{"formula": "O interstitial near the amorphous SiO₂/monolayer MoS₂ interface", "case": "depth 7.8 Å in amorphous SiO₂ measured from interface 2, bonds to 1 O and 1 Si in the 0 charge state and to 2 Si in the -2 state", "xc": "r2SCAN+rVV10", "remark": "one site in one model; the same calculation in HSE06 missed its lab check", "trap energy above the valence band of 1L MoS₂, 0/-2 transition [eV]": 0.70}
{"formula": "missing Mo atom near the interface between an amorphous HfO₂ overlayer and monolayer MoS₂", "case": "3.1 Å into monolayer MoS₂ from interface 2, site bonded to 6 S", "xc": "HISS", "remark": "one site in one model; not converged with the cell's size; a broken-symmetry spin state; the same calculation in HSE06 missed its lab check", "trap energy above the valence band of 1L MoS₂, +4/+3 transition [eV]": 0.30, "trap energy above the valence band of 1L MoS₂, +3/+2 transition [eV]": 0.69}
{"formula": "S on O's site near the interface of amorphous Al2O3 on monolayer MoS2", "case": "3.6 Å into the amorphous Al2O3 from interface 1, at a site bonded to 3 Al", "xc": "HSE06+D3(BJ)", "remark": "one site in one model; includes a wider rearrangement of the stack; not converged with the cell's size; this method missed its lab check", "trap energy above the valence band of 1L MoS₂, +2/0 transition [eV]": 0.81, "EC − ε(+2/0) for monolayer MoS₂ [eV]": 1.31, "thermodynamic transition level ε(+2/0) relative to the valence band maximum of amorphous Al₂O₃ [eV]": 1.51, "E_CBM(a-Al₂O₃) − ε(+2/0) [eV]": 3.93}